DFT results

compound; symmetry; system; theory; result; experimental value
BVS4(100); I-4; slab thickness = 5.0 Å; r2SCAN; ionization energy 6.11 eV; -
Si3H; -; nanosheet; HSE06; electron affinity 3.44 eV; -
β-Y2Si2O7; C2/m; -; PBE; bulk modulus 138 GPa; Y2Si2O7 (γ, P21/c): bulk modulus 112 GPa (ceramic)
NbMoCN; P3m1; Sb substituting for Nb, 1 in 9; MACE-MPA-0 (machine-learned potential); substitution energy 4.50 eV; -
AlB2N3; I-4m2; -; r2SCAN; "lattice constant a 2.713 Å; lattice constant c 11.89 Å; density 3.440 g/cm³; mean distance to the nearest neighbour 1.649 Å; mean distance from N to its 2 nearest neighbours 1.615 Å"; -
AuSn2Sb2; Aea2; -; PBEsol; lowest optical phonon at the zone centre (negative if imaginary) 14.11 cm⁻¹; -
ordered In0.5Ga0.5Se; R3m; -; r2SCAN; calculated smallest direct gap 0.748 eV; -
CoPd(11-20); P-6m2; slab thickness = 9.3 Å; PBE; "density of states within about 0.2 eV of the Fermi level 1.223 states/eV per atom; spin polarisation near the Fermi level -75.60 %; largest spin moment on one atom 2.045 μB"; -